bare W(110), reaction [C4H10O3P]H* + Hf(NEtMe)4 → [C4H10O3P]Hf(NEtMe)3* + HNEtMe (Hf(NEtMe)4 = tetrakis(ethylmethylamido)hafnium) at a full inhibitor layer of butylphosphonic acid (bound by BuPO3H2 → PC4H10O3* + ½ H2; 5.4 per nm²), less one molecule per cell,, 1.48 nm² cell by rev-vdW-DF2//r²SCAN+rVV10 (remark: not checked against measurements; a chelated product may be lower; a product has no bond to the surface, and might desorb; the reference layer relaxed to a lower form; the separated products may be too high) => reaction energy including product desorption, relative to the separated reactants 0.11 eV
a-Si2N2O with mixed termination (1.7 NH2 + 3.4 OH + 3.4 NH per nm²), reaction N-H* + SiHCl3 → N-SiHCl2* + HCl, cell footprint 1.18 nm² by ωB97M-V//r²SCAN+rVV10 (remark: not checked against measurements; its edge-sharing tetrahedra may be unusually reactive; one patch of a glass that a learned potential made; the product isn't quite the equation's; the slab has a lower form) => reaction energy including product desorption, relative to the separated reactants -0.08 eV
OH/H-terminated Si(100)-(2×1), one of each per dimer, with all OH groups on the same side of the dimer row, reaction O-H* + O-Si(SiCl3)Cl2* → (O)2Si(SiCl3)Cl* + HCl (later ligand exchange; following O-H* + Si2Cl6 → O-Si(SiCl3)Cl2* + HCl; the grafted Si is bonded to one O of the surface; SiCl3 = trichlorosilyl), cell cross-section 1.18 nm² parallel to the surface by r²SCAN+rVV10 (remark: not checked against measurements; may be largely strain) => energy of reaction to the separated products 0.57 eV, ΔEr to the adsorbed product state, prior to desorption 0.76 eV
the reaction SiC* → C* + Si* on Co/Si-terminated CoSi(100) by RPBE//rev-vdW-DF2 (remark: not checked against measurements; the surface itself rearranges) => surface reaction energy ΔE, each adsorbate in its own cell 0.70 eV
the reaction CH3C(CH3)OH* → CH3C(CH3)O* + H* on Co(0001) by rev-vdW-DF2 (remark: not checked against measurements) => surface reaction energy ΔE, each adsorbate in its own cell -0.82 eV
α-cristobalite SiO2(101) with 4.9 single silanols per nm², reaction La-O-H* + HfCl4 → La-O-HfCl3* + HCl (next cycle's ligand exchange; following O-H* + LaCp3 → O-La(C5H5)2* + CpH and then O-La(C5H5)2* + H2O → O-La(C5H5)(OH)* + CpH and then O-La(C5H5)(OH)* + H2O → O-La(OH)2* + CpH; the grafted La is bonded to two O and two OH of the surface), 1.63 nm² cell by r²SCAN+rVV10 (remark: not checked against measurements; other bonds change too; the reference surface relaxed to a lower form) => E_rxn (separated products vs. separated reactants) -0.26 eV, pre-desorption reaction energy, from separated reactants to adsorbed products -0.68 eV, E_des of the gaseous product 0.42 eV
amorphous HfO2 with 6.7 OH per 100 Å² of surface, reaction Hf(NEtMe)4 → HfC12H32N4(H)* (in which the surface's O-H bond parts, with what it took from the surface in brackets; Hf(NEtMe)4 = tetrakis(ethylmethylamido)hafnium) at a full inhibitor layer of acetylacetone (enol) (bound by Hacac + OH* → C5H7O2* + H2O; 3.3 per nm²), cell footprint 1.19 nm² by ωB97M-V//r²SCAN+rVV10 (remark: not checked against measurements; a product has no bond to the surface, and might desorb; one patch of a glass that a learned potential made) => reaction energy to the adsorbed products, relative to the separated reactants 0.28 eV
the reaction Al(C2H5)(acac)* → Al(C2H5)* + acac* on Al-terminated θ-CuAl2(001), acac: acetylacetonate by RPBE//rev-vdW-DF2 (remark: this method puts whole depositions too far uphill; the surface itself rearranges) => surface reaction energy ΔE, each adsorbate in its own cell 0.47 eV
the reaction CH3F* → CH3* + F* on Si-terminated tetragonal MoSi2(112) by rev-vdW-DF2 (remark: not checked against measurements) => surface reaction energy ΔE, each adsorbate in its own cell -2.99 eV
conversion of the SiH3OC(CH3)(CHC(CH3)(O)) adsorbate to acetylacetonate and SiH3 adspecies at the Si-terminated (111) face of NiSi2, acac: acetylacetonate by r²SCAN+rVV10//rev-vdW-DF2 (remark: not checked against measurements; a lower, chelated state may have been missed) => surface reaction energy ΔE, each adsorbate in its own cell -0.08 eV
SiI2(CH3)2(a) → SiI2CH3(a) + CH3(a) on the molybdenum (110) surface by rev-vdW-DF2 (remark: not checked against measurements) => surface reaction energy ΔE, each adsorbate in its own cell -0.40 eV
loss of one H atom from adsorbed CH2CCHC to the Rh(111) surface, leaving CHCCHC* and H* by r²SCAN+rVV10//rev-vdW-DF2 (remark: not checked against measurements; the slab's lower magnetic state isn't used) => surface reaction energy ΔE, each adsorbate in its own cell -0.07 eV
dissociation of adsorbed HF into F and H adatoms on Si-terminated PtSi(011) (lattice constants b < a < c) by RPBE//rev-vdW-DF2 (remark: not checked against measurements) => surface reaction energy ΔE, each adsorbate in its own cell -2.17 eV
SiBr2Cl2(a) → SiBrCl2(a) + Br(a) on the Si-terminated (10-12) face of NbSi2 by rev-vdW-DF2 (remark: not checked against measurements) => surface reaction energy ΔE, each adsorbate in its own cell -1.46 eV
the reaction Ti(NH)Br3* → Ti(NH)Br2* + Br* on N/Ti-terminated TiN(100) by RPBE//rev-vdW-DF2 (remark: this method puts whole depositions too far uphill) => surface reaction energy ΔE, each adsorbate in its own cell 0.19 eV
reaction Sc(Cp)* → Sc(cyclo[CCHCHCHCH])* + H* on Al/Sc-terminated Al3Sc(111) by optB88-vdW//rev-vdW-DF2 (remark: this method puts whole depositions too far uphill) => surface reaction energy ΔE, each adsorbate in its own cell 0.14 eV